DFT results

With r2SCAN meta-GGA, we obtain for the (100) surface plane of lanthanum nickel germanide (LaNi2Ge2) (space group I4/mmm) (4.2 Å slab) a work function of 3.93 eV.
Calculations on the (010) surface plane of gold copper antimonide (AuCuSb) (space group Pmm2) (14.7 Å slab) with DFT (PBEsol) yield a work function of 4.84 eV.
With DFT-LDA, we obtain for a (001) thin film of manganese ditelluride (~8 Å thick) a work function of 5.17 eV.
Calculations on a (111) thin film of zirconium (≈10 Å thick, Zr → Ti substitution at the outermost Zr sites) with DFT (PBEsol) yield a work function of 3.94 eV.
Calculations on the (100) surface plane of niobium diarsenide (space group C2/m) (12.2 Å slab) with DFT (PBE) yield a work function of 4.44 eV.
With DFT (PBE), we obtain for the (001) surface plane of WGeSi (space group Cmcm) (11.5 Å slab) a work function of 4.33 eV.
With DFT (PBEsol), we obtain for the (110) surface plane of Ti-Co-Al compound TiCo2Al2 (space group I4mm) (7.9 Å slab) a work function of 4.58 eV.
With DFT (PBEsol), we obtain for the (001) surface of NbV2Si6 (space group C222) (6.4 Å film) a work function of 4.29 eV.